compound & symmetry & case & method & result \\
\hline
In₄Ga₂P₃As₃ & Cm & - & PBEsol & density 5.104 g/cm³; mean distance to the nearest neighbour 2.478 Å; lattice constant a 13.63 Å; lattice constant b 4.125 Å; lattice constant c 11.72 Å; β of the conventional cell 115.1 ° \\
HfTaO4 & R-3m & (11-20) surface, 3.5 Å film & PBE & density of states within about 0.2 eV of the Fermi level 0.405 states/eV per atom \\